First-principles data

r2SCAN+rVV10//rev-vdW-DF2 run on the reaction Rh(C2H4)2(acac)* → Rh(C2H4)(acac)* + C2H4* on Rh(211) precovered with 4.5 Si per nm², 1.78 nm² cell, acac: acetylacetonate (remark: the same calculation in rev-vdW-DF2 missed its lab check on clean surfaces' barriers; the slab's lower magnetic state isn't used) finished: E_TS − E_IS, with the adsorbed reactant as initial state = 0.80 eV, TS energy vs. gas-phase reactant = -2.97 eV
rev-vdW-DF2 run on the reaction Ru(dmbd)(CO)3* → Ru(CO)3* + dmbd* on Ru(10-15) precovered with 11.8 H per nm², 1.69 nm² cell, dmbd: 2,3-dimethylbutadiene (remark: this method missed its lab check on clean surfaces' barriers; an adsorbed state may be short-lived; it may split as it lands; DFT didn't follow the whole path) finished: E_TS − E_IS, with the adsorbed reactant as initial state = 0.71 eV
RPBE//rev-vdW-DF2 run on cleavage of one Al–N(CH3)2 bond in adsorbed Al(N(CH3)2)3 to give Al(N(CH3)2)2* + N(CH3)2* on the Al-terminated RuAl(100) slab precovered by 5.0 Cl atoms per nm², supercell area of 1.61 nm² (remark: the layer rearranges into a higher form than its reference, and a lower one may exist) finished: E_TS − E_IS, with the adsorbed reactant as initial state = 1.80 eV
r2SCAN+rVV10//rev-vdW-DF2 run on elementary step *COH → *CO + *H on tetragonal-phase MoSi2(110) with mixed Mo/Si termination (remark: the same calculation in rev-vdW-DF2 missed its lab check) finished: E_TS − E_IS, with the adsorbed reactant as initial state = 1.06 eV
RPBE//rev-vdW-DF2 run on reaction NiCp2* → Ni(cyclo[CCHCHCHCH])(Cp)* + H* on Ni/Si-terminated NiSi(010) (axes b < a < c) (remark: may include a sideways shift of the top layer, which this method favours) finished: E_TS − E_IS, with the adsorbed reactant as initial state = 1.12 eV, TS energy vs. gas-phase reactant = 0.23 eV
r2SCAN+rVV10//rev-vdW-DF2 run on reaction SiH3N(CH3)2* → N(CH3)2* + SiH3* on Ni-terminated δ-Ni2Si(100) (axes b < a < c) precovered with 2.9 CH2CHCH2 per nm², supercell area of 1.05 nm² (remark: the same calculation in rev-vdW-DF2 missed its lab check on clean surfaces' barriers; the layer rearranges into a higher form than its reference, and a lower one may exist; it may split as it lands; the barrier may be too high, as the path starts above the reactants' lowest state) finished: E_TS − E_IS, with the adsorbed reactant as initial state = 0.97 eV
r2SCAN+rVV10//rev-vdW-DF2 run on elementary step IrF2* + * → IrF* + F* on Ir(100) (remark: the same calculation in rev-vdW-DF2 missed its lab check) finished: E_TS − E_IS, with the adsorbed reactant as initial state = 0.10 eV
rev-vdW-DF2 run on bond cleavage in SiCl2OCH3* to yield CH3O* and SiCl2* on the Si-terminated HfSi(210) slab (bulk cell with b < c < a) (remark: this method missed its lab check) finished: E_TS − E_IS, with the adsorbed reactant as initial state = 0.60 eV
r2SCAN+rVV10//rev-vdW-DF2 run on CH3CHNCH3* dissociating to CH3CNCH3* + H* on Al/Cu-terminated η2-CuAl(001) (b < c < a) (remark: the same calculation in rev-vdW-DF2 missed its lab check) finished: E_TS − E_IS, with the adsorbed reactant as initial state = 0.49 eV, TS energy vs. gas-phase reactant = -1.31 eV
rev-vdW-DF2 run on reaction MoH2(EtCp)2* → MoH(EtCp)2* + H* on Mo(110) (remark: this method missed its lab check; an adsorbate's ring lies on the surface, and has nearly left its metal; it probably has a faster way to split) finished: E_TS − E_IS, with the adsorbed reactant as initial state = 0.16 eV
rev-vdW-DF2 run on the reaction Zr(CH3NCH2)(N(CH3)2)3* → Zr(N(CH3)2)3* + CH3NCH2* on Al-terminated D023-ZrAl3(110) (remark: this method missed its lab check) finished: E_TS − E_IS, with the adsorbed reactant as initial state = 0.89 eV
r2SCAN+rVV10//rev-vdW-DF2 run on SiH3CH3* dissociation to CH3* and SiH3* on the Si-terminated NbSi2(10-12) surface at a precoverage of 6.5 Br nm⁻², supercell area of 1.53 nm² (remark: the same calculation in rev-vdW-DF2 missed its lab check on clean surfaces' barriers; the surface itself rearranges; an adsorbed state may be short-lived; the layer rearranges into a higher form than its reference, and a lower one may exist) finished: E_TS − E_IS, with the adsorbed reactant as initial state = 1.84 eV
optB88-vdW//rev-vdW-DF2 run on Al(acac)(CH3)2* → Al(acac)(CH3)* + CH3* on Pt(111), acac: acetylacetonate (remark: the same calculation in rev-vdW-DF2 missed its lab check; a bond is so stretched that an adsorbate may be little more than its pieces) finished: E_TS − E_IS, with the adsorbed reactant as initial state = 0.23 eV
r2SCAN+rVV10//rev-vdW-DF2 run on TiBr4* decomposition to TiBr3* + Br* on the Si termination of C49-TiSi2(021) in the a < c < b cell setting (remark: the same calculation in rev-vdW-DF2 missed its lab check; an adsorbed state has a lower form, perhaps behind a barrier; DFT didn't follow the whole path) finished: E_TS − E_IS, with the adsorbed reactant as initial state = 0.05 eV
rev-vdW-DF2 run on reaction OH* → H* + O* on Al/Cu-terminated θ-CuAl2(101) (remark: this method missed its lab check) finished: E_TS − E_IS, with the adsorbed reactant as initial state = 0.82 eV
RPBE//rev-vdW-DF2 run on ring opening of adsorbed cyclo[C(CF3)CHC(CF3)OSiO] to SiOC(CF3)(CHC(CF3)(O))* on Cu(111) (remark: only an estimate, as no saddle converged; the top lies below the separated reactants or products) finished: E_TS − E_IS, with the adsorbed reactant as initial state = 1.13 eV